We ran rev-vdW-DF2 on AlH3(N(CH3)3) adsorbed on Al-terminated θ-CuAl2(001) precovered with 2.2 dmap per nm² (1.83 nm² cell, dmap: 1-dimethylamino-2-propoxide) (remark: the surface itself rearranges) and found that its total net Bader charge summed over the adsorbate atoms is -0.32 e, its ΔWF on adsorption is -0.45 eV and its highest unscaled harmonic adsorbate frequency ω_max is 3045 cm⁻¹.
We ran r2SCAN-D4//PBE0-D3(BJ) on the gas-phase reaction Ti(SH)4 → Ti(SH)3 + SH (remark: not checked against measurements) and found that its BDE_298 is 319.0 kJ/mol.
We ran rev-vdW-DF2 on CH3C adsorbate on the silicon-terminated (112) face of tetragonal-phase WSi2 and found that its minimum adsorbate–surface C–Si distance is 1.84 Å, its minimum adsorbate–surface C–W distance is 2.29 Å, its C–C bond length in the adsorbate is 1.52 Å and its adsorbate C–H bond length is 1.10 Å.
We ran PBE0-D3(BJ)//ωB97X-D3(BJ) on electron-impact cracking of Mo(CO)3(NH3) gas to Mo(CO)3⁺ + NH3 + 2e⁻ (remark: not checked against measurements) and found that its thermochemical onset at 0 K is 9.37 eV.
We ran rev-vdW-DF2 with HSE06 band edges on interstitial C (C_i) in cubic strontium titanium trioxide (each chemical potential set to the energy per atom of the pure element) (remark: the perfect host is probably unstable at 0 K; a lower state may be missing; not checked against measurements) and found that its formation energy for E_F in the middle of the band gap is 0.69 eV and its equilibrium charge state for a mid-gap Fermi level is 4 e.
When the Au–N complex (Au_Si–N_Si) in elemental silicon (charge +1, Cs symmetry, local vibrational mode: the 2nd highest of 2) is calculated with RPBE at r2SCAN's lattice, the harmonic wavenumber for a supercell of 64 lattice sites with single-k-point sampling is 622 cm⁻¹.
We ran DD-r2SCAN on P on Ge's site next to interstitial F in diamond-cubic Ge (Fd-3m) (in its lowest form at each charge) and found that its lowest principal elastic dipole moment at charge 0 (positive sign: defect expands the lattice) is 1.3 eV, its second-largest principal component of the elastic dipole tensor for charge state 0 (positive if the defect expands the lattice) is 1.3 eV and its highest principal component of the elastic dipole tensor, P_max (charge state 0, positive for expansion of the host) is 2.2 eV.
We ran r2SCAN on interstitial H in a non-crystalline In-Ga-Zn mixed oxide (In:Ga:Zn = 2:1:1 by moles of metal) (defect charge +1, OH group bound through O to Ga, Zn and In at 1.89, 2.17 and 2.19 Å, respectively, next-nearest O at 1.56 Å from H) (remark: a learned potential made the glass; this method's wavenumbers just missed their lab check) and found that its harmonic wavenumber of the O–H stretching mode is 2742 cm⁻¹, its d_O-H is 1.012 Å and its Q_B(H) is 0.63 e.
When gaseous RuOBr (name: bromooxoruthenium) is calculated with B2GP-PLYP-D3(BJ)//ωB97X-D3(BJ) (remark: not checked against measurements; a ground state's spin is unsure; lacks the spin-orbit correction), the vertical ionisation energy (VIE) is 9.18 eV.
We ran r2SCAN+rVV10 on AlEt3 adsorbed on α-quartz SiO2(0001) with 9.7 geminal silanols per nm² (coverage 0.70 per nm², intact) and found that its shortest Al-O bond length between adsorbate and surface is 1.98 Å and its largest Al-C bond length change upon adsorption is 0.039 Å.
We ran PBEsol ΔSCF on r2SCAN geometries on Ge on Ga's site next to N on O's site in β-Ga2O3 (C2/m) (charge 0, on the Ga site with 4 O at 1.84 to 1.87 Å and the O site with 4 Ga at 1.87 to 2.07 Å, atom: O with 1 Ge at 1.80 Å and 2 Ga at 1.88 to 1.99 Å, 1.8 Å from the defect) (remark: such values missed their lab check) and found that its O 1s core-level shift relative to the same site in the perfect crystal is 0.49 eV and its O 1s core-level binding energy shift relative to the average over O sites in the perfect crystal is 0.60 eV.
We ran transition-state theory on r2SCAN+rVV10 on the reaction InMe3 → InMe2* + Me* (InMe3 = trimethylindium) at a full inhibitor layer of (dimethylamino)trimethylsilane (bound by SiMe3(NMe2) → SiC5H14N* + ½ H2; 2.0 per nm²), less one molecule per cell, on clean molybdenum (110) surface (lateral cell area 1.54 nm², under 10 Pa of gas) (remark: not checked against measurements; an upper limit; other bonds change too; with estimated vibrations) and found that its base-10 logarithm of the per-site net rate in s⁻¹ at 150 °C, assuming no competing reactions is 4.3, its base-10 logarithm of the per-site net rate in s⁻¹ at 250 °C, assuming no competing reactions is 4.3 and its base-10 logarithm of the per-site net rate in s⁻¹ at 350 °C, assuming no competing reactions is 4.2.